According to DFT (r2SCAN), a (0001) slab of Ba2Cu2IrO6 (space group R-3m) (Ba termination above CuO3) has a surface relaxation Δz of the outer Ba atoms (relative to the slab center, outward positive) of -0.19 Å. According to r²SCAN+rVV10, a (001) slab of LaSeCl (space group Pnma) (Se termination above La) has a surface relaxation Δz of the outer Se atoms (relative to the slab center, outward positive) of 0.01 Å. At the DFT (r2SCAN) level, the (10-10) surface of Ti6O (space group P-31c) (ending in Ti4O over 4 Ti) shows a surface relaxation Δz of the outer O atoms (relative to the slab center, outward positive) of 0.02 Å. At the DFT (r2SCAN) level, the (111) surface of TaRuPd2 (space group P4/mmm) (ending in TaRuPd2 over TaRuPd2) shows a surface relaxation Δz of the outer Pd atoms (relative to the slab center, outward positive) of 0.04 Å, a surface relaxation Δz of the outer Ta atoms (relative to the slab center, outward positive) of -0.20 Å and a surface relaxation Δz of the outer Ru atoms (relative to the slab center, outward positive) of -0.06 Å.